Compound, Symmetry, Case, Functional, Remark, VBM depth below vacuum [eV]
MgTe, -, "film with its surfaces parallel to the (101̄0) planes, about 7 Å thick, with selenium in place of the outermost tellurium", HSE06, -, 6.09
MgHgSeTe, R3m, "(11-20) surface, 4.4 Å film", WC, -, 5.66
ordered MoS₁.₅Te₀.₅, P2₁/m, "freestanding sheet, 1L nanosheet", r2SCAN+rVV10, doubtful, 5.22
Ga2TeSe, R3m, "sheet, 2 layers", LDA, doubtful, 4.98
chalcopyrite GaAgS₂, -, "(110)-oriented surface, t_film = 18.0 Å", PBE0@PBE, -, 7.11
Ga3AlN4, Cm, "(010) surface, 6.4 Å film", PBE, -, 5.87
ordered Zr₀.₅Ti₀.₅O₂, I4̄m2, "(100)-oriented surface, t_film = 5.9 Å", PBEsol, -, 6.69
HfSiO₄, Cmmm, "(010)-oriented surface, t_film = 13.0 Å", LDA, -, 7.50
GaAl₂As₃, Imm2, "(010)-oriented surface, t_film = 6.1 Å", HSE06@PBE, -, 5.58
ordered PtSe₀.₂₅S₁.₇₅, P3m1, "freestanding sheet, number of layers: 2", PBE+D3(BJ), doubtful, 5.54
AgPS₃, C2/m, "(110)-oriented surface, t_film = 11.3 Å", PBE+D3, -, 5.78
LiBC₅, Amm2, "(010)-oriented surface, t_film = 7.6 Å", PBEsol+D3, -, 5.11